Computed values

r2SCAN run on rhombohedral perovskite lanthanum aluminum oxide, defect pair of a H interstitial and a F-on-O substitution (Hᵢ–F_O), lowest-energy configuration for each charge state (remark: rough, as the host's stress is far from linear; the pair may not be bound; not checked against measurements) finished: pressure coefficient of ε(+2/0) − E_V = 11 meV/GPa, pressure coefficient of the (+2/0) transition level relative to the conduction band, as depth below the CBM = -17 meV/GPa